Computed values

Li2Fe11Pd3N4 (space group Pmmm) / r²SCAN / volume: 11.2 Å³/atom